{"compound": "SrLaScO₄", "space_group": "Cmc2₁, #36", "method": "r2SCAN", "remark": "has imaginary modes", "electronic permittivity": 4.21, "refractive index": 2.05, "birefringence": 0.039, "reflectance below the gap": 0.119, "electronic polarisability [Å³ per formula unit]": 12.7, "highest polar longitudinal frequency [cm-1]": 739}